[r²SCAN+rVV10] monoclinic RbIn2TaCl8 (P2/m, No. 10): In quadrupolar coupling magnitude = 170 MHz, highest NQR transition frequency for In = 26.5 MHz, zz component of the Ta electric-field-gradient tensor in its principal axis system = -14.8 ×10²¹ V/m², asymmetry parameter η of the Ta EFG tensor = 0.13, Ta quadrupolar coupling magnitude = 1131 MHz, highest NQR transition frequency for Ta = 242 MHz
[r2SCAN meta-GGA] orthorhombic La3CoCu2 (Pnma, No. 62): number of electrons in occupied 3d states per Cu atom = 9.7, centroid of the occupied Cu 3d PDOS (E_F = 0) = -3.21 eV
[r²SCAN+SOC] KLuBeS3 (Cmcm): spin-splitting energy ΔE (VB) = 0.00 meV, spin-splitting parameter α of the valence band = 0.00 eV Å, spin splitting of the conduction band = 0.00 meV, coefficient α of the linear-in-k spin splitting in the conduction band = 0.00 eV Å
[r2SCAN meta-GGA] Ca5RhPd4 (P4/mmm): mean Bader charge on calcium atoms = 1.32 e, mean Bader charge on rhodium atoms = -1.38 e, mean Bader charge on palladium atoms = -1.30 e
[r²SCAN+U] NaCaPuCl6 (P-31c): V/N = 28.9 Å3/atom
[r²SCAN+U] monoclinic Sr3Cr2O8 (C2, No. 5): on-site magnetic moment m_Cr = 0.77 μB
[r2SCAN meta-GGA] Mg17AgAl11 (Cm): NN Ag–Al separation = 2.64 Å, smallest aluminum–aluminum separation d_min = 2.66 Å, NN Mg–Ag separation = 2.83 Å, NN Mg–Al separation = 2.87 Å, smallest magnesium–magnesium separation d_min = 3.01 Å
[r2SCAN meta-GGA] monoclinic SrGe2O5 (C2/c, No. 15): calculated minimum vertical gap between the valence and conduction bands = 3.26 eV